| crystal | space group | functional | cell volume per atom [Å³/atom] |
|---|---|---|---|
| tetragonal ScGaN₂ | P4/mmm | GGA-PBEsol | 10.5 |